Compound; Space group; Functional; Remark; Result
LaO(O2); Cmcm; r2SCAN; the magnetic order is undecided; "largest atomic magnetic moment 0.33 μB; magnetisation μ_0M 0.00 T; energy gain of the FM state over the most stable alternative spin configuration -1 meV per magnetic atom"
Han purple (BaCuSi2O6); I4/mmm; HSE06; -; "largest atomic magnetic moment 0.74 μB; magnetisation μ_0M 0.00 T; energy gain of the FM state over the most stable alternative spin configuration -3 meV per magnetic atom"
Fe5Ge2B; I4/mcm; r2SCAN; the magnetic order is undecided; "largest atomic magnetic moment 2.40 μB; magnetisation μ_0M 1.43 T; abs((N_↑ − N_↓)/(N_↑ + N_↓)) at E_F 47 %; energy gain of the FM state over the most stable alternative spin configuration 0.0 meV per magnetic atom"
GaVSiO5; Pnma; HSE06; -; "largest atomic magnetic moment 1.52 μB; magnetisation μ_0M 0.00 T; energy gain of the FM state over the most stable alternative spin configuration -27 meV per magnetic atom"
Th2MoO5; I4/m; r2SCAN; -; "largest atomic magnetic moment 0.64 μB; magnetisation μ_0M 0.00 T; energy gain of the FM state over the most stable alternative spin configuration -97 meV per magnetic atom"
Ni11CuSn2Te4; P4mm; r2SCAN; the magnetic order is undecided; "largest atomic magnetic moment 0.21 μB; magnetisation μ_0M 0.04 T; abs((N_↑ − N_↓)/(N_↑ + N_↓)) at E_F 0.00 %; energy gain of the FM state over the most stable alternative spin configuration 0.0 meV per magnetic atom"
SrRu2O4; P21/m; r2SCAN; the magnetic order is undecided; "largest atomic magnetic moment 0.76 μB; magnetisation μ_0M 0.26 T; abs((N_↑ − N_↓)/(N_↑ + N_↓)) at E_F 100 %; energy gain of the FM state over the most stable alternative spin configuration 1 meV per magnetic atom"
TaNi2Ru; P42/mmc; r2SCAN; -; "largest atomic magnetic moment 0.34 μB; magnetisation μ_0M 0.14 T; abs((N_↑ − N_↓)/(N_↑ + N_↓)) at E_F 41 %; energy gain of the FM state over the most stable alternative spin configuration 8 meV per magnetic atom"
Ba6Mg2MnSnMo2O18; Immm; r2SCAN; -; "largest atomic magnetic moment 2.50 μB; magnetisation μ_0M 0.00 T; energy gain of the FM state over the most stable alternative spin configuration -2 meV per magnetic atom"
Ag3CrF6; R-3; r2SCAN; the magnetic order is undecided; "largest atomic magnetic moment 2.40 μB; magnetisation μ_0M 0.25 T; energy gain of the FM state over the most stable alternative spin configuration -0.2 meV per magnetic atom"
TbNiB; P4/nmm; r2SCAN; "4f moments left out; the magnetic order is undecided"; "largest atomic magnetic moment 0.24 μB; magnetisation μ_0M 0.06 T; abs((N_↑ − N_↓)/(N_↑ + N_↓)) at E_F 13 %; energy gain of the FM state over the most stable alternative spin configuration -1 meV per magnetic atom"
RuTaO5; Cc; HSE06; -; "largest atomic magnetic moment 1.29 μB; magnetisation μ_0M 0.00 T"
TiMnSi; P-62m; r2SCAN; -; "largest atomic magnetic moment 3.09 μB; magnetisation μ_0M 0.67 T; abs((N_↑ − N_↓)/(N_↑ + N_↓)) at E_F 32 %; energy gain of the FM state over the most stable alternative spin configuration 82 meV per magnetic atom"
Cu2Ni4(TeO6)(TeO3)2; P-1; r2SCAN+U; -; "largest atomic magnetic moment 1.69 μB; magnetisation μ_0M 0.00 T; energy gain of the FM state over the most stable alternative spin configuration -7 meV per magnetic atom"
Co3TiTa2Te6; P31m; r2SCAN+rVV10; -; "largest atomic magnetic moment 0.84 μB; magnetisation μ_0M 0.00 T"
LiFeSb2O7; Pnna; r2SCAN+U; -; "largest atomic magnetic moment 4.05 μB; magnetisation μ_0M 0.00 T; energy gain of the FM state over the most stable alternative spin configuration -11 meV per magnetic atom"
Fe5Ni6Ga; P-3m1; r2SCAN; -; "largest atomic magnetic moment 3.16 μB; magnetisation μ_0M 1.55 T; abs((N_↑ − N_↓)/(N_↑ + N_↓)) at E_F 59 %; energy gain of the FM state over the most stable alternative spin configuration 63 meV per magnetic atom"
Zr3Ni2Zn; P4/mmm; r2SCAN; -; "largest atomic magnetic moment 0.48 μB; magnetisation μ_0M 0.00 T; abs((N_↑ − N_↓)/(N_↑ + N_↓)) at E_F 0.00 %; energy gain of the FM state over the most stable alternative spin configuration -5.5 meV per magnetic atom"
Co2NiGe3; Pnma; r2SCAN; -; "largest atomic magnetic moment 0.52 μB; magnetisation μ_0M 0.00 T; abs((N_↑ − N_↓)/(N_↑ + N_↓)) at E_F 0.00 %; energy gain of the FM state over the most stable alternative spin configuration -5 meV per magnetic atom"
Sr8Cu4(NO4)(AsO4)7; Pm; r2SCAN+U; -; "largest atomic magnetic moment 0.71 μB; magnetisation μ_0M 0.00 T; energy gain of the FM state over the most stable alternative spin configuration -10 meV per magnetic atom"
GdLuO3; Pnma; r2SCAN; -; "largest atomic magnetic moment 6.85 μB; magnetisation μ_0M 0.00 T; energy gain of the FM state over the most stable alternative spin configuration -1 meV per magnetic atom"
Cs6RhPd23Te12; Immm; r2SCAN; the magnetic order is undecided; "largest atomic magnetic moment 0.31 μB; magnetisation μ_0M 0.02 T; abs((N_↑ − N_↓)/(N_↑ + N_↓)) at E_F 6 %; energy gain of the FM state over the most stable alternative spin configuration 1 meV per magnetic atom"
MnFe; Pmma; r2SCAN; -; "largest atomic magnetic moment 3.62 μB; magnetisation μ_0M 0.00 T; abs((N_↑ − N_↓)/(N_↑ + N_↓)) at E_F 0.00 %"
Sc16CdGe11; P-4; r2SCAN; the magnetic order is undecided; "largest atomic magnetic moment 0.10 μB; magnetisation μ_0M 0.03 T; abs((N_↑ − N_↓)/(N_↑ + N_↓)) at E_F 42 %"